Computed values

Q: What does LAK on r2SCAN geometries give for an O atom (bonded to 2 In and 1 Ga; 3.88 Å from the defect) at an O vacancy (charge +2; the missing O was bonded to 2 Ga and 1 Zn; nearest metals Ga at 1.9 Å, Zn at 1.9 Å, Ga at 2.0 Å, Zn at 3.2 Å and Zn at 3.3 Å) in melt-quenched amorphous InGaZnO4 (quench rate 3 K/ps) (remark: such values missed their lab check; a learned potential made the glass)?
A: The quadrupole coupling C_Q of ¹⁷O is 4.94 MHz.

Q: What does PBEsol ΔSCF on r2SCAN+rVV10 geometries give for a surface Si atom (bonded to 3 O, and to O of the adsorbate; 1.4 Å below the adsorbate-free surface's top heavy atom) beside reacted atomic O (turned into HO2 (with OH from the slab, on Si)) on silanol-terminated SiO2 (α-cristobalite, (101) face) with 4.9 single ≡Si–OH sites per nm² (coverage 0.61 per nm²) (remark: its lab check passed, but had no case like this; other products may be lower)?
A: The core-level Si 2p3/2 binding energy (from the vacuum level of the adsorbate-free surface, calibrated to one measured line) is 108.42 eV and the core-level Si 2p3/2 binding-energy shift (relative to the substrate's own line) is 0.02 eV.

Task: estimate the r2SCAN+rVV10 result for ZrO2:Y (Pca2₁, 6.25% cation-site substitution, 1.56% of O sites vacant for charge balance) ((111) film at -3% biaxial strain, one quasi-random Zr30Y2O63 cell).
Answer: mean Bader charge of Y 2.23 e, mean Bader charge of Zr 2.68 e and mean Bader charge of O -1.35 e

Task: estimate the r2SCAN with semicore states result for an O atom (bonded to 1 In and 2 Ga at 1.84 to 2.21 Å) in a-In–Ga–Zn–O with cation ratio In:Ga:Zn = 1:3:2 (defect-free, quenched sample 7) (remark: such values missed their lab check; a learned potential made the glass).
Answer: quadrupole coupling C_Q of ¹⁷O 4.81 MHz

Q: What does transition-state theory on ωB97M-V//r2SCAN+rVV10 give for 1-hexyne adsorbed on amorphous Si3N4, surface groups: 4.3 NH2/nm² + 4.3 NH/nm² (1.16 nm² cell, gas at 10 Pa) (remark: not checked against measurements; one patch of a glass that a learned potential made; the slab has a lower form)?
A: The log10 of the equilibrium fractional coverage by the intact molecule, ignoring reactions (250 °C) is -5.8.

Q: What does r2SCAN+rVV10 give for isopropoxodimethylaluminium adsorbed on a full inhibitor layer of aniline (bound by aniline → C6H6N* + ½ H2; 2.0 per nm²) on W (110), bare (1.48 nm² cell) (remark: not checked against measurements)?
A: The molecular adsorption energy (negative if bound) is -1.76 eV.

Q: What does HSE06 on r2SCAN geometries give for a Zn atom (bonded to 3 O; to 4 O without the defect; 2.31 Å from the defect) at an O vacancy holding one H (charge -1; as H on metal; the missing O was bonded to 1 In, 1 Ga and 2 Zn; nearest metals Zn at 2.0 Å, In at 2.1 Å, Zn at 2.3 Å, Ga at 2.4 Å and Zn at 2.9 Å) in a-In–Ga–Zn–O with cation ratio In:Ga:Zn = 5:1:6 (remark: such values missed their lab check; a learned potential made the glass; it may ionize in a larger cell; metals trap two of the electrons, and in HSE06 such forms are almost never as stable as charge +1)?
A: The quadrupole coupling C_Q of ⁶⁷Zn is 54.5 MHz.

Q: What does harmonic transition-state theory on r2SCAN+rVV10//rev-vdW-DF2 give for the MoO2Cl2* + Al* → MoO2Cl* + AlCl* step on the (321) surface of Mo (remark: the same calculation in rev-vdW-DF2 missed its lab check on barriers; the barrier may be too low, as DFT didn't follow the whole path)?
A: The log10 of the forward rate constant in s⁻¹ (200 °C, per site at unit coverages) is 6.8, the log10 of the forward rate constant in s⁻¹ (300 °C, per site at unit coverages) is 7.9, the log10 of the forward rate constant in s⁻¹ (400 °C, per site at unit coverages) is 8.8 and the log10 of the backward rate constant in s⁻¹ (300 °C, per site at unit coverages) is 6.1.

Q: What does r2SCAN meta-GGA give for a Si dangling bond (backed by two Si and one Ge) with added H near the interface of SiO2 on Si0.75Ge0.25(110) strained to Si (0.9 Å into the Si0.75Ge0.25 from interface 2) (remark: one site in one model; a lower structure may be missing; the same calculation in HSE06 missed its lab check)?
A: The binding energy (positive if bound) relative to interstitial H 9.5 Å into the Si0.75Ge0.25 (Fermi level at the VBM of Si0.75Ge0.25) is 2.27 eV, the binding energy (positive if bound) relative to interstitial H 9.5 Å into the Si0.75Ge0.25 (Fermi level at mid-gap of Si0.75Ge0.25) is 2.55 eV and the binding energy (positive if bound) relative to interstitial H 9.5 Å into the Si0.75Ge0.25 (Fermi level at the CBM of Si0.75Ge0.25) is 2.28 eV.

Task: estimate the harmonic transition-state theory on RPBE//rev-vdW-DF2 result for RuO4(a) → RuO3(a) + O(a) on the Ru(0001) surface with a preadsorbed oxygen density of 5.9 atoms/nm² (1.02 nm² cell) (remark: no saddle was found on the path; may be too fast, as any rise to the separated fragments isn't counted).
Answer: log10 of the reaction probability per collision from the gas (300 °C, if the layer doesn't block it) 0.0

Task: estimate the LAK result for YAgSn (P6_3mc, no. 186) (r2SCAN structure).
Answer: product ρλ of resistivity and mean free path (constant mean free path, along a) 67.1 ×10⁻¹⁶ Ω m², product ρλ of resistivity and mean free path (constant mean free path, along c) 140 ×10⁻¹⁶ Ω m² and product ρλ of resistivity and mean free path (constant mean free path, from the conductivity's mean over directions) 81.1 ×10⁻¹⁶ Ω m²

Task: estimate the r2SCAN meta-GGA result for indium zinc oxide (amorphous, 1 In per 3 Zn) (defect-free) (remark: such values missed their lab check; a learned potential made the glass).
Answer: mean size of the quadrupole coupling C_Q of ⁶⁷Zn (highest of 4 quenched samples) 21.1 MHz and scatter (1σ) of the mean size of the quadrupole coupling C_Q of ⁶⁷Zn (over 4 quenched samples) 0.6 MHz

Q: What does ωB97M-V//ωB97X-D3(BJ) give for the gas-phase dissociative ionization e⁻ + Ru(PhEt)(cod) → Ru(cod)⁺ + PhEt + 2 e⁻ (PhEt: ethylbenzene, cod: 1,5-cyclooctadiene) (remark: not checked against measurements)?
A: The thermochemical threshold energy at 0 K is 8.72 eV.

Task: estimate the LAK on r2SCAN geometries result for a Zn atom (bonded to 4 O; 3.13 Å from the defect) at interstitial H (charge +1; as a hydroxyl; nearest metals Ga at 2.4 Å, Zn at 2.5 Å, Zn at 2.6 Å, Zn at 3.1 Å and Ga at 3.2 Å) in a-In–Ga–Zn–O with cation ratio In:Ga:Zn = 5:1:3 (remark: such values missed their lab check; a learned potential made the glass; includes a lasting rearrangement of the glass).
Answer: quadrupole coupling C_Q of ⁶⁷Zn 13.6 MHz

Q: What does r2SCAN on r2SCAN+rVV10 geometries give for an I atom (bonded to 3 Ir of the surface) of reacted HfI4 (split into HfI3 (on Ir) and I (on Ir)) on bare (111)-oriented iridium surface (coverage 0.98 per nm²) (remark: other products may be lower)?
A: The Bader charge of I (ground state) is 0.02 e, the Bader charge of I (with the core hole, counting its charge) is 0.15 e and the adsorbate's gain of Bader electrons with the core hole (which overstates the charge transfer) is 0.90.

Task: estimate the HSE06 hybrid DFT result for the V_{Zn} defect in wurtzite zinc oxide (P6_3mc, no. 186) (charge 0, spin 1, about Cs symmetry, nucleus: Zn with 4 O at 1.93 to 2.01 Å, 2.01 Å from the atom with the most spin, mean of 2 alike) (remark: the isotropic part lacks core polarization).
Answer: isotropic ⁶⁷Zn hyperfine coupling a -9.06 MHz and axial ⁶⁷Zn hyperfine coupling b (A∥ = a + 2b) 1.09 MHz

Task: estimate the RPBE ΔSCF on r2SCAN+rVV10 geometries result for a Ru atom (bonded to 7 C) of intact adsorbed tricarbonyl(1,3-cyclohexadiene)ruthenium on clean (100) surface of TiN (coverage 0.86 per nm²) (remark: its lab check passed, but had no case like this; its calibration, in a metal, may not carry over; less sure for a transition metal in a compound).
Answer: core-level Ru 3d5/2 binding energy (from the Fermi level, calibrated to one measured line) 281.72 eV

Q: What does PBEsol on HSE06 geometries give for the V_{Al}–Cl_{O} center in α-alumina (R-3c, no. 167) (charge +1, spin 1/2, about C1 symmetry, nucleus: O with 4 Al at 1.87 to 2.00 Å, 2.33 Å from the atom with the most spin) (remark: the ground state is unsure)?
A: The isotropic ¹⁷O hyperfine coupling a is -9.76 MHz, the axial ¹⁷O hyperfine coupling b (A∥ = a + 2b) is -11.4 MHz, the quadrupole coupling eQVzz/h of ¹⁷O is 2.14 MHz and the net spin on the atom (in its Voronoi cell) is 0.068 electrons.

Q: What does RPBE//rev-vdW-DF2 give for the reaction cyclo[CH(SiCl)CHCHCHCH]* → cyclo[CH(Si)CHCHCHCH]* + Cl* on Co/Si-terminated CoSi2(110)?
A: The activation barrier from the adsorbed reactant is 0.30 eV.

Task: estimate the RPBE on r2SCAN geometries result for the antiphase boundary on (110) in IrAl (Pm-3m) (with a shift of 1/2[1-11], after sliding sideways from the ideal structure, under 3% compressive strain along the plane's normal, counting the work against that constant stress) (remark: the same calculation in r2SCAN missed its lab check).
Answer: fault energy 705 mJ/m²

Task: estimate the rev-vdW-DF2 result for MeSH adsorbed on bare RuO2(110) (coverage 0.85 per nm², intact) (remark: the same calculation in r2SCAN+rVV10 missed its lab check; at best metastable, as a reacted form is lower in r2SCAN+rVV10).
Answer: adsorption energy (negative if bound) -1.72 eV

Q: What does r2SCAN-D4//ωB97X-D3(BJ) give for the gas-phase reaction WCl5 + cyclo[NHSiH2NHSiH2] → W(NHSiH2NHSiH2Cl)Cl4 (second reactant: a molecular model of a silazane ring of two Si; surface modeled: silicon nitride) (remark: not checked against measurements; a structure keeps a stray imaginary mode; strong spin-orbit coupling is left out)?
A: The activation enthalpy at 298 K (from separated reactants, doublet path) is -58.5 kJ/mol.

Q: What does HSE06 on r2SCAN geometries give for a Zn atom (bonded to 4 O; 3.53 Å from the defect) at an O vacancy (charge 0; the missing O was bonded to 1 In and 3 Ga; nearest metals In at 1.8 Å, Ga at 2.0 Å, Ga at 2.3 Å, Ga at 2.3 Å and Zn at 3.5 Å) in amorphous In-Ga-Zn oxide (In:Ga:Zn = 2:3:1) (remark: such values missed their lab check; a learned potential made the glass)?
A: The quadrupole coupling C_Q of ⁶⁷Zn is 23.9 MHz.

Q: What does r2SCAN meta-GGA give for Sr3Tl5 (Cmcm) (r2SCAN structure, axes b < a < c)?
A: The ballistic conductance per area (across the (111) plane) is 0.248 ×10¹⁵ S/m².